Simulation summary

Compound  Space group  Method  Formation energy from the elements [eV/atom]
Sm$_2$As$_4$O$_9$  P$\bar{1}$  r²SCAN  -2.21
PdCa$_{17}$Ba$_9$O$_{27}$  P3m1  r2SCAN0  -2.86